Computed values

PBEsol on HSE06 geometries gives substitutional Au paired with substitutional In in elemental silicon (charge 0, spin 1, about C3v symmetry, nucleus: Si with 4 Si at 2.35 to 2.36 Å, 7.73 Å from the atom with the most spin, mean of 6 alike) (remark: the ground state is unsure; the isotropic part lacks core polarization) an isotropic ²⁹Si hyperfine coupling a of -2.83 MHz and an axial ²⁹Si hyperfine coupling b (A∥ = a + 2b) of -0.93 MHz. r2SCAN on HSE06 geometries gives substitutional Ga on the Si site paired with O in an interstitial position in 4H-carborundum (4H polytype, charge 0, spin 1/2, on the quasi-cubic site of Si, about Cs symmetry, nucleus: Si with 4 C at 1.81 to 1.88 Å, 1.81 Å from the atom with the most spin, mean of 2 alike) (remark: the isotropic part lacks core polarization) an isotropic ²⁹Si hyperfine coupling a of 33.9 MHz and an axial ²⁹Si hyperfine coupling b (A∥ = a + 2b) of 1.01 MHz.